Q: What does LAK with a full core hole on r²SCAN geometries give for an O atom (neighbours Ga at 1.86 Å (which has 4 O), Ga at 1.95 Å (4 O), In at 2.05 Å (5 O)) in amorphous InGaZnO4 of low density (4.75 g/cm³) (defect-free, quenched sample 1, 1 eV broadening, energy scale calibrated to ZnO's measured peak) (remark: not checked against measurements; a learned potential made the glass)?
A: The peak cross-section of the O K-edge absorption (1st of 2 peaks) is 1.09 Mb and the peak cross-section of the O K-edge absorption (2nd of 2 peaks) is 0.78 Mb.